* zirconium(III) nitride (space group Fm-3m, cubic), relaxed (110)[1-10] shear, constant hydrostatic P = 4 GPa, stress and strain measured from the pressurized state: r2SCAN length of the most stretched Zr–N bond at 0% shear strain 2.282 angstrom, length of the most stretched Zr–N bond at 1.4% shear strain 2.298 angstrom, length of the most stretched Zr–N bond at 3.5% shear strain 2.324 angstrom, length of the most stretched Zr–N bond at 7% shear strain 2.373 angstrom, length of the most stretched Zr–N bond at 10.5% shear strain 2.426 angstrom